Simulation summary

[harmonic transition-state theory on r2SCAN+rVV10//rev-vdW-DF2] reaction SiH3Cl* → SiH3* + Cl* on Si-terminated NbSi2(10-12) precovered with 3.9 N(CH3)2 per nm², 1.53 nm² surface supercell (remark: the same calculation in rev-vdW-DF2 missed its lab check on clean surfaces' barriers; an adsorbed state may be short-lived; the layer rearranges into a higher form than its reference, and a lower one may exist; only an estimate, as no saddle converged): log₁₀ of the forward rate constant k_f (s⁻¹) at 200 °C = 9.8, log₁₀ of the forward rate constant k_f (s⁻¹) at 300 °C = 10.0, log₁₀ of the forward rate constant k_f (s⁻¹) at 400 °C = 10.1
[r2SCAN ΔSCF] 4H-SiC (P63mc), As on Si's site next to Ge on Si's site, 4H polytype, charge +1, on the Si site with 4 C at 1.88 to 1.89 Å and the Si site with 4 C at 1.89 to 1.90 Å, atom: As with 4 C at 1.91 to 1.92 Å, part of the defect (remark: such values missed their lab check): As 3d binding energy minus that of arsenic substituting for silicon in charge state +1 = -0.02 eV, initial-state term of ΔE_B(As 3d) (reference: As on the Si site, defect charge +1) = -0.03 eV, final-state screening term in ΔE_B(As 3d) relative to As_Si(q = +1) = 0.01 eV
[r²SCAN] Al substituting for Si at the coincidence interface of tetragonal WSi2(110) with Ti-terminated TiN(111), substituting on the most compressed Si site, one solute atom per 0.71 nm², matched at 4:9 surface cells, rotated by 0.2°, TiN strained by 1.2% and 0.4% (remark: not checked against measurements; an idealized interface, with no sites tried inside the TiN): segregation energy from substitutional solution in the WSi2 bulk (negative when the solute is bound) = 0.49 eV
[r²SCAN] diffusion of the interstitial N along the coherent interface of C54 TiSi2(001) with O-terminated α-quartz SiO2(0001), supercell of 1:1 surface unit cells, 0.1° in-plane rotation, -2.9% and -3.4% strain applied to SiO2, indexed with a < b < c (remark: this method missed its lab check; an idealized interface): segregation energy relative to the same defect in bulk TiSi2 (negative = favourable) = -2.42 eV
[optB86b-vdW on r2SCAN geometries] HfC (Fm-3m), Mn on C's site (remark: not checked against measurements): heat of solution of manganese (references: bulk Mn, diamond-phase carbon) = 6.46 eV
[transition-state theory on r2SCAN+rVV10] SiOₓ glass (x = 1.5, simulated as Si44O66), one NH3 molecule, bottleneck geometry for a single cell: centre to nearest atom of the empty glass 2.77 Å, shortest guest–glass separation H···O 2.32 Å (remark: not checked against measurements; the glass is a bond-switching model; may hold only below about 10^3 Pa; for the intact gas, which may also react with the glass; the gas only turns or shifts at the saddle; one of the path's saddles is unconfirmed, so the barrier may be too low; uncertain by an order of magnitude or more; a real film may be far more permeable): base-10 logarithm of the gas permeability of that cell in mol/(m·s·Pa) at 25 °C in the dilute limit = -15.4
[DD-PBE0 on r2SCAN geometries] added W atom in a-Zr2Al2O7, charge state 0, ground-state site in each structural model, averaged over models (remark: not checked against measurements; a learned potential made the glass; an electronic state is unsure): solution energy relative to a free tungsten atom = -2.85 eV
[HSE06-D3(BJ)//r2SCAN+rVV10] surface-fluorinated α-Al2O3(0001), 10.2 F nm⁻², ligand transfer F* + AlCl(CH3)2 → CH3* + AlFCl(CH3), which hands CH3 to a top Al atom (originally bonded to 2 O and 2 F; already with 2 CH3 in place of as many F), surface unit cell of 1.37 nm² (remark: not checked against measurements; a state may be metastable; the starting surface has a lower form): energy change of reaction at infinite separation of reactants and products, using the lowest-energy form of the surface found = 1.28 eV
[a collision-limit estimate on CCSD(T)//PBE0-D3(BJ)] the gas-phase reaction Fe(C6H6)(chd) → Fe(C6H6) + chd, chd: 1,3-cyclohexadiene (remark: not checked against measurements; a large T1 diagnostic; the program warned about an electronic state): upper limit of log10 k∞ (k∞ in s⁻¹) at 200 °C = -12.4, upper limit of log10 k∞ (k∞ in s⁻¹) at 300 °C = -6.7, upper limit of log10 k∞ (k∞ in s⁻¹) at 400 °C = -2.7
[r²SCAN] Ta substituting for Cu at the (211) twin boundary of θ-CuAl2, segregant areal density 1.36 nm^-2 (remark: may include another fault beside the boundary; a lower, rearranged form isn't counted): shortest tantalum-copper distance = 2.51 angstrom, shortest tantalum-aluminum distance = 2.58 angstrom, segregation-induced normal expansion of the grain boundary, relative to the undecorated boundary = 0.06 angstrom
[r2SCAN-D4//ωB97X-D3(BJ)] gas-phase ion-pair formation e⁻ + WO2(NEt2)2 → WO2(NEt2)⁻ + NEt2⁺ (rearranged) + e⁻ (remark: not checked against measurements): reaction threshold energy from thermochemistry at 0 K = 7.44 eV
[GGA-PBEsol] single adatom of Au at a step of type A (square microfacet) on Pd(111): adatom energy at the step bottom relative to the terrace = -0.800 eV
[r2SCAN+rVV10//rev-vdW-DF2] SiH3Cl/NiSi(111) adsorption system (Ni/Si-terminated, 1.7 CH2CHCH2/nm² preadsorbed), 1.16 nm² surface supercell (remark: the same calculation in rev-vdW-DF2 missed its lab check on clean surfaces; it binds differently on the clean surface): change in E_ads with respect to the pristine surface (positive = less strongly bound) = -0.26 eV
[r2SCAN+rVV10] (0001)-oriented wurtzite Al0.67Sc0.33N between shorted (111)-oriented platinum electrodes, 8 cation planes thick, ordered alloy with zigzag chains of the rarer cation, fcc Pt strained to fit the film, single domain, with 1/3 F added for each outermost cation at its top interface, polarized toward the top interface (remark: not checked against measurements): P_⊥ (E = 0, mid-film structure, vs. layered hexagonal) = 100.8 μC/cm², electric displacement field at the center of the film = 98.4 μC/cm², mid-film ε_⊥ (vs. bulk clamped to the film's in-plane lattice) = -0.4 %, mean cation–anion relative polar displacement along the plane normal in the bulk = 0.50 angstrom
[r2SCAN+rVV10] Nb monomer on Ta(100) (remark: this method missed its lab check on metal adatoms): adatom adsorption energy, E_ads = E(slab+atom) − E(slab) − E(atom) = -6.094 eV
[r2SCAN+rVV10] H-covered Ge(001)-2×1, reaction Si3H8(g) + H* → Si2H5* + SiH4(g) (exchange with a surface group; the molecule's Si atom gives one of its own H atoms to the leaving group, and takes the surface's) at a surface Sn atom next to Ge, 2.56 nm² cell (remark: not checked against measurements; a lower path may exist): activation energy from the adsorbed state = 1.75 eV, transition-state energy relative to the separated reactants = 1.30 eV, reverse reaction barrier relative to the adsorbed product state = 2.06 eV, overall activation energy, largest rise from any state to a later one, with desorption included = 1.75 eV
[r²SCAN] amorphous In-Ga-O with In:Ga = 2:1, In atom (with a share of the trapped electrons; neighbours O at 2.07, 2.16, 2.33 and 2.63 Å; nearest metal In at 2.94 Å; 2.13 Å from the defect) at interstitial H (charge -1; as a hydroxyl; nearest metals In at 2.1 Å, In at 2.4 Å, In at 2.4 Å, In at 2.7 Å and In at 2.8 Å) (remark: such values missed their lab check, which had only other elements; a learned potential made the glass; the structure isn't a minimum in HSE06; it may ionize in a larger cell; metals trap two of the electrons, and in HSE06 such forms are almost never as stable as charge +1; the sign means little, as η is near 1): nuclear quadrupole interaction constant C_Q(¹¹⁵In) = 309 MHz, electric-field-gradient (EFG) asymmetry η = 0.85
[r2SCAN on r2SCAN+rVV10 geometries] a free-standing (101) film of 6 cation layers cut from tetragonal (P42/nmc) Hf0.5Zr0.5O2, indexed on a 3.6 × 3.6 × 5.2 Å cell, Hf and Zr in alternate planes, with 2 H2O taken up on each face, doped with 2 N for O and 1 O vacancy per 45 Å² cell, dopants in the second cation layer at the face with the higher vacuum level before doping (remark: the same calculation in r2SCAN+rVV10 missed its lab check; includes a lasting rearrangement of the host): ΔE_seg referenced to the centre of the slab (negative favours segregation) = -0.098 eV per N
[r2SCAN+rVV10] Pt/Ir(111) (single adatom, 3% biaxial compression): minimum adatom–Ir distance at the TS of the lowest-barrier hop = 2.50 angstrom, saddle-point height over the outermost atom of the clean surface, lowest-energy hopping path = 2.10 angstrom, net Bader charge at the saddle point of the lowest-energy hopping path = -0.13 e, adatom local spin magnetic moment, magnitude, by Hirshfeld analysis at the saddle of the minimum-barrier hop = 0.00 μ_B
[r²SCAN] amorphous InGaZnO_x (In/Ga/Zn molar ratio 5/1/6), Zn atom (neighbours O at 1.88, 1.88 and 1.90 Å; nearest metal Zn at 2.63 Å; 2.14 Å from the defect) at an O vacancy (charge +2; the missing O was bonded to 2 In and 2 Zn; nearest metals Zn at 2.1 Å, In at 2.2 Å, In at 2.6 Å, Zn at 2.8 Å and Zn at 3.1 Å) (remark: such values missed their lab check; a learned potential made the glass): ⁶⁷Zn quadrupole coupling C_Q (eQV_zz/h) = 57.4 MHz, electric-field-gradient (EFG) asymmetry η = 0.09
[PBE0-D3(BJ)/SMD//B3LYP-D4] Cl2-induced oxidation in water of the Ga–P linkage in a Ga(OH)2(H2O)–PH2 cluster representing GaP, 3 additional explicit water molecules, 1 M etchant, stepwise oxidation (remark: this method missed its lab check; the change with temperature is unreliable; rough, as its top isn't a saddle; the metal has fewer neighbors than in many solids, so may react far more easily than its film; the metal may hold too few waters; ωB97M-V's barriers on metals are below measured ones): common logarithm of the transition-state theory (TST) rate per bond per second in 1 molar etchant at 80 °C = 11.8
[DD-r2SCAN + one-dimensional multiphonon theory with HSE06 coupling] wurtzite GaN (P63mc), Al on Ga's site next to Zn on Ga's site, net spin 1 μB at charge 0 and 0 μB at charge -1 (remark: from an extrapolated curve; other routes probably dominate; such values missed their lab check badly, and real capture can be far faster): hole trapping cross-section at room temperature, direct multiphonon mechanism, trap charge -1 before capture = 7.2e-16 cm²
[r2SCAN ΔSCF on r2SCAN+rVV10 geometries] β-Si3N4 (0001) facet functionalized with NH2 at 6.0/nm² and NH at 6.0/nm², surface N atom (bonded to H and Si, and to Si of the adsorbate; donating an H bond to N; level with the adsorbate-free surface's top heavy atom) beside the adsorbed product of the step N-Si(SiCl3)Cl2* + N2H4 → N-Si(SiCl3)Cl(NHNH2)* + HCl (earlier: Si2Cl6 binds at N-H and loses Cl as HCl; SiCl3 = trichlorosilyl), adsorbed at an areal density of 0.67/nm² (remark: its lab check passed, but had no case like this; the product may have lower forms): N 1s core-level binding energy (CLBE, from the surface's pre-adsorption vacuum level, aligned to one measured peak) = 401.60 eV, N 1s binding energy shift relative to the substrate peak = 1.18 eV, N 1s XPS shift due to initial-state effects, measured from the substrate's own peak = 0.88 eV, core-hole screening contribution to the N 1s BE shift relative to the substrate signal = 0.30 eV
[GGA-PBEsol] antipolar o-HfO2 (Pbca) with 6.25% Tb cation substitution compensated by 1.56% vacancies on the O sublattice, fully relaxed, single Hf30Tb2O63 SQS (remark: not checked against measurements): min(a_pc, b_pc, c_pc) = 5.025 angstrom, b_pc (a_pc ≤ b_pc ≤ c_pc) = 5.070 angstrom, largest pseudocubic lattice parameter = 5.234 angstrom